{"compound": "isolated neutral Cr–Co atom pair", "system": "for the lowest-energy unrestricted determinant found", "method": "scalar-relativistic r2SCAN", "difference between the numbers of majority- and minority-spin electrons at 0.8 Å": 3, "difference between the numbers of majority- and minority-spin electrons at 0.9 Å": 3, "difference between the numbers of majority- and minority-spin electrons at 1 Å": 3, "difference between the numbers of majority- and minority-spin electrons at 1.1 Å": 3, "difference between the numbers of majority- and minority-spin electrons at 1.2 Å": 3, "difference between the numbers of majority- and minority-spin electrons at 1.3 Å": 3}
{"compound": "an isolated pair of neutral Zn and Pd atoms", "system": "lowest electronic state found, spin-unrestricted", "method": "scalar-relativistic r2SCAN", "difference between the numbers of majority- and minority-spin electrons at 1.4 Å": 0.00, "difference between the numbers of majority- and minority-spin electrons at 1.5 Å": 0.00, "difference between the numbers of majority- and minority-spin electrons at 1.6 Å": 0.00, "difference between the numbers of majority- and minority-spin electrons at 1.8 Å": 0.00, "difference between the numbers of majority- and minority-spin electrons at 2 Å": 0.00, "difference between the numbers of majority- and minority-spin electrons at 2.2 Å": 0.00}
{"compound": "isolated neutral He–Si atom pair", "system": "for the lowest-energy unrestricted determinant found", "method": "scalar-relativistic r2SCAN", "difference between the numbers of majority- and minority-spin electrons at 1.2 Å": 2, "difference between the numbers of majority- and minority-spin electrons at 1.3 Å": 2, "difference between the numbers of majority- and minority-spin electrons at 1.4 Å": 2, "difference between the numbers of majority- and minority-spin electrons at 1.5 Å": 2, "difference between the numbers of majority- and minority-spin electrons at 1.6 Å": 2, "difference between the numbers of majority- and minority-spin electrons at 1.8 Å": 2}
{"compound": "an isolated pair of neutral Sr and Rh atoms", "system": "lowest electronic state found, spin-unrestricted", "method": "scalar-relativistic CCSD(T)", "remark": "unlike r2SCAN's", "difference between the numbers of majority- and minority-spin electrons at 0.45 Å": 1}
{"compound": "an isolated pair of neutral Ni and Hf atoms", "system": "lowest electronic state found, spin-unrestricted", "method": "scalar-relativistic r2SCAN", "remark": "spin-contaminated, so the true ground state's may differ", "difference between the numbers of majority- and minority-spin electrons at 1.1 Å": 2, "difference between the numbers of majority- and minority-spin electrons at 1.2 Å": 2, "difference between the numbers of majority- and minority-spin electrons at 1.3 Å": 2, "difference between the numbers of majority- and minority-spin electrons at 2 Å": 0.00}
{"compound": "isolated neutral Ti–Sr atom pair", "system": "for the lowest-energy unrestricted determinant found", "method": "scalar-relativistic MP2", "remark": "less sure, as one determinant describes the pair poorly; unlike r2SCAN's", "difference between the numbers of majority- and minority-spin electrons at 2.4 Å": 2}
{"compound": "an isolated pair of neutral F and Xe atoms", "system": "lowest electronic state found, spin-unrestricted", "method": "scalar-relativistic r2SCAN", "difference between the numbers of majority- and minority-spin electrons at 0.2 Å": 3, "difference between the numbers of majority- and minority-spin electrons at 0.25 Å": 3, "difference between the numbers of majority- and minority-spin electrons at 0.3 Å": 1, "difference between the numbers of majority- and minority-spin electrons at 0.35 Å": 1, "difference between the numbers of majority- and minority-spin electrons at 0.4 Å": 1, "difference between the numbers of majority- and minority-spin electrons at 0.45 Å": 1}
{"compound": "isolated neutral Na–In atom pair", "system": "for the lowest-energy unrestricted determinant found", "method": "scalar-relativistic CCSD(T)", "remark": "unlike r2SCAN's", "difference between the numbers of majority- and minority-spin electrons at 0.4 Å": 0.00, "difference between the numbers of majority- and minority-spin electrons at 2.6 Å": 0.00}
{"compound": "isolated neutral Sn–Re atom pair", "system": "for the lowest-energy unrestricted determinant found", "method": "scalar-relativistic r2SCAN", "difference between the numbers of majority- and minority-spin electrons at 1.8 Å": 3, "difference between the numbers of majority- and minority-spin electrons at 2 Å": 3}
{"compound": "isolated neutral Kr–Os atom pair", "system": "for the lowest-energy unrestricted determinant found", "method": "scalar-relativistic ωB97M-V", "remark": "unlike r2SCAN's", "difference between the numbers of majority- and minority-spin electrons at 0.35 Å": 0.00, "difference between the numbers of majority- and minority-spin electrons at 2.2 Å": 2}
{"compound": "isolated neutral Y–Xe atom pair", "system": "for the lowest-energy unrestricted determinant found", "method": "scalar-relativistic r2SCAN", "difference between the numbers of majority- and minority-spin electrons at 0.8 Å": 1, "difference between the numbers of majority- and minority-spin electrons at 0.9 Å": 1, "difference between the numbers of majority- and minority-spin electrons at 1 Å": 1, "difference between the numbers of majority- and minority-spin electrons at 1.1 Å": 1, "difference between the numbers of majority- and minority-spin electrons at 1.2 Å": 1, "difference between the numbers of majority- and minority-spin electrons at 1.3 Å": 1}
{"compound": "an isolated pair of neutral He and W atoms", "system": "lowest electronic state found, spin-unrestricted", "method": "scalar-relativistic PBE0", "remark": "unlike r2SCAN's", "difference between the numbers of majority- and minority-spin electrons at 0.6 Å": 0.00, "difference between the numbers of majority- and minority-spin electrons at 0.7 Å": 0.00, "difference between the numbers of majority- and minority-spin electrons at 0.8 Å": 0.00, "difference between the numbers of majority- and minority-spin electrons at 0.9 Å": 0.00}
{"compound": "system of two uncharged Pd atoms in free space", "system": "for the lowest-energy unrestricted determinant found", "method": "scalar-relativistic PBE0", "remark": "unlike r2SCAN's", "difference between the numbers of majority- and minority-spin electrons at 0.8 Å": 2, "difference between the numbers of majority- and minority-spin electrons at 1.4 Å": 0.00}
{"compound": "an isolated pair of neutral Hg and Tl atoms", "system": "lowest electronic state found, spin-unrestricted", "method": "scalar-relativistic r2SCAN", "difference between the numbers of majority- and minority-spin electrons at 1.6 Å": 1, "difference between the numbers of majority- and minority-spin electrons at 1.8 Å": 1, "difference between the numbers of majority- and minority-spin electrons at 2 Å": 1, "difference between the numbers of majority- and minority-spin electrons at 2.2 Å": 1, "difference between the numbers of majority- and minority-spin electrons at 2.4 Å": 1, "difference between the numbers of majority- and minority-spin electrons at 2.6 Å": 1}
{"compound": "isolated neutral Be–I atom pair", "system": "for the lowest-energy unrestricted determinant found", "method": "scalar-relativistic r2SCAN", "difference between the numbers of majority- and minority-spin electrons at 1 Å": 1, "difference between the numbers of majority- and minority-spin electrons at 1.1 Å": 1, "difference between the numbers of majority- and minority-spin electrons at 1.2 Å": 1, "difference between the numbers of majority- and minority-spin electrons at 1.3 Å": 1, "difference between the numbers of majority- and minority-spin electrons at 1.4 Å": 1, "difference between the numbers of majority- and minority-spin electrons at 1.5 Å": 1}
{"compound": "a free neutral Au atom", "system": "lowest spin-unrestricted state found", "method": "scalar-relativistic r2SCAN", "net number of unpaired spins": 1, "highest occupied orbital energy [eV]": -6.33}
{"compound": "single uncharged titanium atom in free space", "system": "lowest-energy spin-unrestricted solution found", "method": "scalar-relativistic CCSD(T)", "net number of unpaired spins": 2}
{"compound": "an isolated pair of neutral F and Rb atoms", "system": "lowest electronic state found, spin-unrestricted", "method": "scalar-relativistic r2SCAN", "difference between the numbers of majority- and minority-spin electrons at 1 Å": 0.00, "difference between the numbers of majority- and minority-spin electrons at 1.1 Å": 0.00, "difference between the numbers of majority- and minority-spin electrons at 1.2 Å": 0.00, "difference between the numbers of majority- and minority-spin electrons at 1.3 Å": 0.00, "difference between the numbers of majority- and minority-spin electrons at 1.4 Å": 0.00, "difference between the numbers of majority- and minority-spin electrons at 1.5 Å": 0.00}
{"compound": "an isolated pair of neutral Ti and Br atoms", "system": "lowest electronic state found, spin-unrestricted", "method": "scalar-relativistic LDA", "remark": "unlike r2SCAN's", "difference between the numbers of majority- and minority-spin electrons at 1 Å": 1, "difference between the numbers of majority- and minority-spin electrons at 1.1 Å": 3, "difference between the numbers of majority- and minority-spin electrons at 1.2 Å": 3, "difference between the numbers of majority- and minority-spin electrons at 2 Å": 1}
{"compound": "isolated neutral He–Tl atom pair", "system": "for the lowest-energy unrestricted determinant found", "method": "scalar-relativistic r2SCAN", "difference between the numbers of majority- and minority-spin electrons at 0.1 Å": 3, "difference between the numbers of majority- and minority-spin electrons at 0.125 Å": 3, "difference between the numbers of majority- and minority-spin electrons at 0.15 Å": 3, "difference between the numbers of majority- and minority-spin electrons at 0.2 Å": 3, "difference between the numbers of majority- and minority-spin electrons at 0.25 Å": 3, "difference between the numbers of majority- and minority-spin electrons at 0.3 Å": 3}
{"compound": "isolated neutral Al–In atom pair", "system": "for the lowest-energy unrestricted determinant found", "method": "scalar-relativistic r2SCAN", "difference between the numbers of majority- and minority-spin electrons at 1.8 Å": 2, "difference between the numbers of majority- and minority-spin electrons at 2 Å": 2, "difference between the numbers of majority- and minority-spin electrons at 2.2 Å": 2, "difference between the numbers of majority- and minority-spin electrons at 2.4 Å": 2}
{"compound": "an isolated pair of neutral B and Co atoms", "system": "lowest electronic state found, spin-unrestricted", "method": "scalar-relativistic ωB97M-V", "remark": "unlike r2SCAN's", "difference between the numbers of majority- and minority-spin electrons at 0.2 Å": 0.00, "difference between the numbers of majority- and minority-spin electrons at 0.4 Å": 0.00, "difference between the numbers of majority- and minority-spin electrons at 0.45 Å": 0.00, "difference between the numbers of majority- and minority-spin electrons at 0.5 Å": 0.00, "difference between the numbers of majority- and minority-spin electrons at 0.6 Å": 0.00, "difference between the numbers of majority- and minority-spin electrons at 1.3 Å": 0.00}
{"compound": "isolated neutral Sr–Tc atom pair", "system": "for the lowest-energy unrestricted determinant found", "method": "scalar-relativistic r2SCAN", "difference between the numbers of majority- and minority-spin electrons at 0.8 Å": 1, "difference between the numbers of majority- and minority-spin electrons at 0.9 Å": 1, "difference between the numbers of majority- and minority-spin electrons at 1 Å": 1, "difference between the numbers of majority- and minority-spin electrons at 1.1 Å": 1, "difference between the numbers of majority- and minority-spin electrons at 1.2 Å": 1, "difference between the numbers of majority- and minority-spin electrons at 1.3 Å": 1}
{"compound": "isolated neutral Sr–Cd atom pair", "system": "for the lowest-energy unrestricted determinant found", "method": "scalar-relativistic Hartree-Fock", "remark": "unlike r2SCAN's", "difference between the numbers of majority- and minority-spin electrons at 0.3 Å": 4, "difference between the numbers of majority- and minority-spin electrons at 2.8 Å": 2}
{"compound": "isolated neutral S–Ca atom pair", "system": "for the lowest-energy unrestricted determinant found", "method": "scalar-relativistic r2SCAN", "difference between the numbers of majority- and minority-spin electrons at 1.8 Å": 0.00, "difference between the numbers of majority- and minority-spin electrons at 2 Å": 0.00}
{"compound": "isolated neutral Mg–Tl atom pair", "system": "for the lowest-energy unrestricted determinant found", "method": "scalar-relativistic PBE0", "remark": "unlike r2SCAN's", "difference between the numbers of majority- and minority-spin electrons at 1.8 Å": 1}
{"compound": "isolated neutral Pt–Au atom pair", "system": "for the lowest-energy unrestricted determinant found", "method": "scalar-relativistic PBE0", "remark": "unlike r2SCAN's", "difference between the numbers of majority- and minority-spin electrons at 1.3 Å": 3}
{"compound": "isolated neutral B–Cr atom pair", "system": "for the lowest-energy unrestricted determinant found", "method": "scalar-relativistic LDA", "remark": "unlike r2SCAN's", "difference between the numbers of majority- and minority-spin electrons at 0.6 Å": 1, "difference between the numbers of majority- and minority-spin electrons at 1.2 Å": 1, "difference between the numbers of majority- and minority-spin electrons at 1.3 Å": 1, "difference between the numbers of majority- and minority-spin electrons at 1.6 Å": 3}
{"compound": "an isolated pair of neutral Ar and Hf atoms", "system": "lowest electronic state found, spin-unrestricted", "method": "scalar-relativistic Hartree-Fock", "remark": "unlike r2SCAN's", "difference between the numbers of majority- and minority-spin electrons at 1 Å": 6, "difference between the numbers of majority- and minority-spin electrons at 1.1 Å": 6, "difference between the numbers of majority- and minority-spin electrons at 1.2 Å": 2, "difference between the numbers of majority- and minority-spin electrons at 1.3 Å": 2, "difference between the numbers of majority- and minority-spin electrons at 1.4 Å": 2, "difference between the numbers of majority- and minority-spin electrons at 1.5 Å": 2}
{"compound": "isolated neutral Fe–Rh atom pair", "system": "for the lowest-energy unrestricted determinant found", "method": "scalar-relativistic r2SCAN", "difference between the numbers of majority- and minority-spin electrons at 1.2 Å": 1, "difference between the numbers of majority- and minority-spin electrons at 1.3 Å": 1, "difference between the numbers of majority- and minority-spin electrons at 1.4 Å": 3, "difference between the numbers of majority- and minority-spin electrons at 1.5 Å": 3, "difference between the numbers of majority- and minority-spin electrons at 1.6 Å": 3, "difference between the numbers of majority- and minority-spin electrons at 1.8 Å": 5}
{"compound": "isolated neutral Ne–Sn atom pair", "system": "for the lowest-energy unrestricted determinant found", "method": "scalar-relativistic r2SCAN", "difference between the numbers of majority- and minority-spin electrons at 1.1 Å": 2, "difference between the numbers of majority- and minority-spin electrons at 1.2 Å": 2, "difference between the numbers of majority- and minority-spin electrons at 1.3 Å": 2, "difference between the numbers of majority- and minority-spin electrons at 1.4 Å": 2, "difference between the numbers of majority- and minority-spin electrons at 1.5 Å": 2, "difference between the numbers of majority- and minority-spin electrons at 1.6 Å": 2}
{"compound": "an isolated pair of neutral Ni and Cs atoms", "system": "lowest electronic state found, spin-unrestricted", "method": "scalar-relativistic r2SCAN", "difference between the numbers of majority- and minority-spin electrons at 0.7 Å": 1, "difference between the numbers of majority- and minority-spin electrons at 0.8 Å": 1, "difference between the numbers of majority- and minority-spin electrons at 0.9 Å": 1, "difference between the numbers of majority- and minority-spin electrons at 1 Å": 1, "difference between the numbers of majority- and minority-spin electrons at 1.1 Å": 1, "difference between the numbers of majority- and minority-spin electrons at 1.2 Å": 1}